Calculated properties

* (1 1 0)-oriented gallium antimonide-I surface, thickness t = 4.3 Å: r²SCAN conduction band minimum below the vacuum level 3.86 eV [expt.: electron affinity 4.06 eV (single crystal, (110) face, photoelectric threshold minus gap)]
* (11-20)-oriented wurtzite cadmium telluride surface in P63mc, thickness t = 6.9 Å: GGA-PBEsol average nearest-neighbor distance 2.760 Å, vertical distance between the film's topmost and bottommost nuclei 4.938 Å, smallest interatomic separation 2.740 Å
* gallium aluminum indium antimonide (Ga4Al3InSb8) in R3m: LDA average volume per atom 28.7 A^3/atom
* lanthanum bismuth iron oxide (LaBi2FeO6) in R3, neutral O vacancy (VO) (4-fold site), supercell size: 30 atoms: r²SCAN net spin magnetic moment per cell 13 Bohr magnetons, largest single-site spin moment (m_max) 3.604 Bohr magnetons
* Al2PSb in P3m1: LAK (remark: doubtful: it includes the strain energy of another functional's geometry) formation energy -0.37 eV atom⁻¹
* Ge2RhVTe6 in R3, sheet, 1 layer: LDA near-Fermi-level density of states (DOS, window half-width ≈ 0.2 eV) 0.583 states/eV per atom, spin polarisation near the Fermi level 91.88 %, largest single-site spin moment (m_max) 1.822 Bohr magnetons
* (1 0 0)-oriented Ti2Mo2CN surface in I-4m2, thickness t = 6.3 Å: r²SCAN+rVV10 near-Fermi-level density of states (DOS, window half-width ≈ 0.2 eV) 0.706 states/eV per atom
* Sc2GaN3 in Immm, (010) surface, 9.0 Å film: GGA-PBEsol (remark: doubtful: it includes the strain energy of another functional's geometry) E_surf 1.21 J/m^2
* gallium(II) sulfide in R-3m, free-standing 2D crystal, N = 3 layers: vdW-DF conduction band minimum below the vacuum level 3.54 eV
* (1 0 0)-oriented orthorhombic platinum silicide surface, thickness t = 5.6 Å: r²SCAN near-Fermi-level density of states (DOS, window half-width ≈ 0.2 eV) 0.525 states/eV per atom
* In4BrCl3, free-standing 2D crystal: WC (remark: doubtful: it includes the strain energy of another functional's geometry) E_mix (reference: InCl and InBr sheets of the same type) 5.918 meV/atom
* cesium hexachloropalladate(IV) in Fm-3m: GW (G₀W₀@PBE) computed band gap 3.74 eV
* (11-20)-oriented ZrSiC2 surface in R3m, thickness t = 4.9 Å: PET-OMat-S (machine-learned potential) E_surf 1.38 J/m^2
* (1 1 0)-oriented GeNiSi surface in F-43m, thickness t = 9.8 Å: LDA computed band gap 0.00 eV
* HfTiO4 in Pc, (010) surface, 15.8 Å film: GGA-PBEsol conduction band minimum below the vacuum level 4.81 eV
* intermetallic LaPtGa in P-62m: rev-vdW-DF2 near-Fermi-level density of states (DOS, window half-width ≈ 0.4 eV) 0.594 states/eV per atom
* rubidium potassium tin oxide (RbKSn2O3) in R-3m: HSE computed band gap 1.85 eV
* Ta3Ge2Si4 in C222: GGA-PBE softest optical mode frequency at q = 0 (negative if unstable) 92.80 cm^-1
* rhombohedral lanthanum aluminate: GGA-PBEsol density 6.583 g/cm3, average nearest-neighbor distance 2.016 Å, length of lattice vector a 5.353 Å, unit-cell parameter c 13.05 Å, mean interatomic distance between lanthanum and its 6 nearest neighbouring atoms 2.578 Å [expt.: density 6.532 g/cm³ (perovskite, from unit-cell volume), a = 3.791 Å (perovskite, 298 K, pseudocubic)]
* SnGeO4, (001) film, about 8 Å thick ({101} on the underlying tetragonal axes), with Se for the outermost O: GGA-PBEsol ionisation energy 5.32 eV
* wurtzite InN in P63mc, (11-20) surface, 7.1 Å film: GGA-PBEsol conduction band minimum below the vacuum level 4.89 eV [expt.: InN (P63mc): electron affinity 5.8 eV]
* D024 HfPt3, Nb-for-Hf substitution (NbHf) (site 1 of 2), substituted fraction x = 1/8: optB88-vdW (remark: doubtful: it includes the strain energy of another functional's geometry) substitution energy 2.20 eV
* (0 0 1)-oriented IrCoGeSi surface in P21, thickness t = 9.6 Å: GGA-PBE average nearest-neighbor distance 2.368 Å, vertical distance between the film's topmost and bottommost nuclei 7.751 Å, smallest interatomic separation 2.283 Å
* strontium platinum silver arsenide (Sr2PtAgAs2) in P-6m2: PET-OMat-S (machine-learned potential) formation energy -0.88 eV atom⁻¹
* intermetallic Ta3Pb in Pm-3n: WC (remark: doubtful: it includes the strain energy of another functional's geometry) formation energy 0.26 eV atom⁻¹
* scandium aluminum nitride (Sc2AlN3) in C2/c: PET-OMat-S (machine-learned potential) average volume per atom 10.6 A^3/atom
* barium tin lead sulfide (Ba4Sn3PbS8) in P1: LDA harmonic average of the effective mass of holes over crystal directions 0.414 m_e, mixing energy relative to BaSnS2 and BaPbS2 in the P21/c structure 3.647 meV/atom
* In2SeS in Cm: PBE+D3(BJ) length of lattice vector a 16.46 Å, b-axis length 3.948 Å, unit-cell parameter c 12.28 Å, density 5.143 g/cm3, average nearest-neighbor distance 2.572 Å, ∠(a, c) of the conventional cell 124.2 °
* CoFe in Cmmm, (100) surface, 8.3 Å film: GGA-PBE workfunction 3.67 eV
* hafnium zirconium oxide (Hf3ZrO8) in Pmm2, neutral antisite Zr on the Hf sublattice (ZrHf) (site 1 of 2), 24-atom supercell, referenced to the pure elements: MACE-MPA-0+D3(BJ) (machine-learned potential) formation enthalpy 0.63 eV
* lead tin oxide (PbSnO2) in R3m, (11-20) surface, thickness t = 5.7 Å: GGA-PBEsol ionisation energy 4.38 eV
* In2GaAlO6 in P-6m2, neutral Al-on-In antisite, 30-atom cell, from the pure elements: SevenNet-0 (machine-learned potential) formation enthalpy -2.94 eV